We ran r2SCAN meta-GGA on Ni<sub>3</sub>Mg<sub>2</sub>Si Laves phase and found that its atomic volume is 12.9 A^3/atom.
We ran HSE06 hybrid DFT on Co<sub>4</sub>Sb<sub>4</sub>SeS<sub>3</sub> (R3) (same cell size and shape as Ir<sub>4</sub>Sb<sub>4</sub>SeS<sub>3</sub>) and found that its theoretical band gap is 1.32 eV.
When Bi<sub>4</sub>Ir<sub>4</sub>TeS<sub>3</sub> (R3) is calculated with revPBE0, the theoretical band gap is 1.80 eV.
We ran HSE06+D3(BJ) on Sn<sub>3</sub>S<sub>5</sub>Se (P3m1) and found that its theoretical band gap is 0.65 eV.
When GaMnHfC (P-6m2) (spin polarisation off) is calculated with DFT (PBEsol), the density of states within about 0.2 eV of the Fermi energy is 0.910 states/eV per atom and the energy referenced to the solution from a ferromagnetic initial guess is 86.81 meV per Mn atom.
When CoMn<sub>4</sub>Hf<sub>5</sub> (P4/mmm) is calculated with HSE12s (remark: doubtful: it relaxed to a cell whose proportions differ from the given one's by over 8%), the atomic volume is 18.1 A^3/atom.
We ran DFT (PBEsol) on Ga<sub>2</sub>Mg<sub>4</sub>N (I4<sub>1</sub>/amd) and found that its density of states within about 0.4 eV of the Fermi energy is 0.161 states/eV per atom.
We ran r2SCAN+SOC on BiCsSSe (R3m) (under biaxial strain of -0.8% in the (0001) plane) and found that its theoretical band gap is 1.01 eV.
We ran r2SCAN meta-GGA on ramsdellite titania (Pnma) (-1.2% [001] uniaxial strain) and found that its theoretical direct band gap is 3.071 eV. In experiments on unstrained TiO2 (anatase, I41/amd), the smallest direct gap is 3.5 eV.
When silicon carbide (P3m1) (-2% [1-100] uniaxial strain) is calculated with DFT (PBEsol), the theoretical band gap is 1.35 eV. In the lab, unstrained SiC (2H, P63mc) shows a band gap of 3.3 eV.
We ran optB88-vdW on ZnSnPb<sub>2</sub>Te<sub>4</sub> (P4/mmm) and found that its density of states within about 0.2 eV of the Fermi energy is 0.253 states/eV per atom.
We ran DFT (PBEsol) on CdLaCsSe<sub>3</sub> (Cmcm) and found that its formation energy is -1.40 eV atom⁻¹.
When Sb<sub>2</sub>O<sub>2</sub>Se (Immm) (under 1 GPa) is calculated with PET-OMAD-S (machine-learned potential), the atomic volume is 20.1 A^3/atom.
We ran DFT (PBEsol) on Sn<sub>3</sub>RhCa<sub>4</sub> (Pmm2) (remark: doubtful: it relaxed to a cell whose proportions differ from the given one's by over 8%) and found that its formation energy is -0.59 eV atom⁻¹.
When AlCo<sub>5</sub> (P-62m) (under 4 GPa) is calculated with PBEsol+DMFT, the largest local d moment surviving at long times in the paramagnet is 0.575 μB, the maximum equal-time d-shell moment is 1.520 μB and the quasiparticle mass enhancement factor m*/m<sub>b</sub> is 1.885.
When PbPd<sub>5</sub>As (P4/mmm) (under biaxial strain of -1.6% in the (001) plane) is calculated with r2SCAN meta-GGA, the atomic volume is 16.6 A^3/atom.
We ran TM on Cu<sub>5</sub>Ag (P-62m) and found that its formation energy is 0.08 eV atom⁻¹.
We ran r2SCAN meta-GGA on Mn<sub>2</sub>Ag<sub>5</sub>Sb (I4mm) and found that its total magnetic moment per atom is 0.00 μB per atom.
When Rb<sub>3</sub>SF (Pm-3m) is calculated with evGW@r2SCAN, the theoretical band gap is 4.84 eV.
When Si<sub>2</sub>H<sub>12</sub>B<sub>2</sub>N<sub>2</sub> (P2<sub>1</sub>/c) is calculated with DD-RSH-CAM, the theoretical direct band gap is 6.970 eV.
We ran rVV10 on hafnium molybdate (P-3m1) (remark: doubtful: it relaxed to a cell whose proportions differ from the given one's by over 8%) and found that its lowest ω<sub>opt</sub>(Γ) (< 0 if imaginary) is 19.67 cm⁻¹.
We ran HSE06 hybrid DFT on Mg2Hg3SeSTe3 (C222_1, no. 20) (constrained to the Mg2Cd3SeSTe3 lattice) and found that its theoretical band gap is 1.05 eV.
We ran TPSS on GePbC<sub>2</sub> (P3m1) and found that its density of states within about 0.4 eV of the Fermi energy is 0.122 states/eV per atom.
We ran r2SCAN+D3(BJ) on CH<sub>3</sub>SiNO (Pnma) (under 6 GPa) and found that its theoretical band gap is 5.66 eV.
We ran r2SCAN+D3(BJ) on CH<sub>3</sub>N<sub>3</sub>O<sub>2</sub>Se (P-1) (remark: without LO-TO splitting) and found that its highest phonon wavenumber at q = 0 (without LO–TO splitting) is 3183 cm⁻¹.
We ran DFT (PBEsol) on IrScBaO<sub>6</sub> (P312) and found that its total magnetic moment per atom is 0.22 μB per atom.
When Ti<sub>2</sub>Se<sub>5</sub>S (Pm) is calculated with r2SCAN+D3(BJ), the atomic volume is 21.0 A^3/atom.
We ran r2SCAN meta-GGA on Zr<sub>3</sub>TiC<sub>2</sub>Sn<sub>2</sub> (P3m1) (+3.6% [11-20] uniaxial strain) and found that its mean transverse strain ε<sub>trans</sub> is -0.820 %.
When ScAlSi2 (P-3m1) (on the lattice of LaAlSi2) is calculated with HISS (remark: doubtful), the density of states within about 0.2 eV of the Fermi energy is 0.193 states/eV per atom.
When barium molybdate (I4<sub>1</sub>/a) (under 16 GPa) is calculated with DFT (PBEsol), the theoretical band gap is 3.83 eV. Experimentally, BaMoO4 (scheelite, I41/a) at ambient pressure has an optical gap of 4.3 eV (powder, solid-state synthesis at 900 C, crystallite size 154 nm, UV-Vis absorption).
We ran DFT (PBEsol) on CuIrS<sub>4</sub> (P2/m) and found that its arithmetic mean of the Voigt and Reuss shear moduli is 43.62 GPa, its Young's modulus E in the Hill approximation is 105.8 GPa, its Voigt-Reuss-Hill Poisson ratio ν<sub>VRH</sub> is 0.213, its polycrystalline P-wave velocity is 4.379 km s⁻¹, its speed of sound (shear waves, polycrystal) is 2.644 km s⁻¹ and its Debye temperature (elastic) is 338.2 K.
We ran HLE16 on K<sub>2</sub>SCl<sub>4</sub>Br<sub>2</sub> (I4/mmm) and found that its mean high-frequency relative permittivity is 3.104, its long-wavelength index of refraction (isotropic average) is 1.762 and its linear birefringence (e-ray index minus o-ray index) is 0.136.